DFT results

| crystal | system | functional | remark | thickness between its outer atomic planes [Å] | height of the middle anion above the metals' mean [Å] | out-of-plane 2D polarization (positive upward) [pC/m] | electrostatic potential step (vacuum above minus below) [V] |
|---|---|---|---|---|---|---|---|
| α-In2Se3-type Ga2Se2Te QL, atomic order Se-Ga-Te-Ga-Se (bottom first) | relaxed from a polar start, tetrahedral metal below and octahedral metal above | r2SCAN | not checked against measurements; rough, as the gap is nearly or fully closed; the polar form is unstable; another form is lower than the polar one | 6.63 | 0.382 | -9.52 | -1.075 |